Computed values

DFT-PBE gives a (100) slab of LaAuAl₃ (space group I4mm) (d_slab = 6.6 Å) an electronic DOS in a window of about ±0.2 eV centered on the Fermi energy of 0.582 states/eV per atom.